First-principles data

formula  space group  functional  remark  result
rhombohedral Ta<sub>2</sub>V<sub>3</sub>Re  R-3m  HSE12s  -  calculated electronic band gap 0.0 eV
monoclinic Sr<sub>2</sub>CaAu<sub>3</sub>Si<sub>6</sub>  C2/m  HISS  -  average volume per atom 21 A^3/atom
cubic VZn<sub>3</sub>  Pm-3m  vdW-DF-C09  -  DOS within ~0.2 eV of E<sub>F</sub> 0.458 states/eV per atom; ⟨v<sub>F</sub>⟩ 3.834 10⁵ m/s
LaIn2Al  P4/mmm  rVV10  doubtful  ⟨v<sub>F</sub>⟩ 6.187 10⁵ m/s